DFT results

harmonic transition-state theory on rev-vdW-DF2 run on HCOOH* dissociation to COOH* + H* on CH2CHCH2/Rh(111) with 3.0 CH2CHCH2 species/nm², 1.01 nm² cell (remark: this method missed its lab check on clean surfaces' barriers) finished: log10 of the forward rate constant in s⁻¹ (200 °C) = 9.4, log10 of the forward rate constant in s⁻¹ (300 °C) = 10.0, log10 of the forward rate constant in s⁻¹ (400 °C) = 10.4
r2SCAN+rVV10 run on bare Ir(111), band of the Mo-O stretch of O bonded to Ir and Mo (one mode per cell) at the reacting site after the step MoO2Cl* → MoO2* + Cl* (earlier: MoO2Cl2 dissociates at its bond to Cl), 1.0 nm² cell (remark: not checked against measurements; the product may have lower forms) finished: infrared intensity (per cell, field normal to the surface) = 0.2 km/mol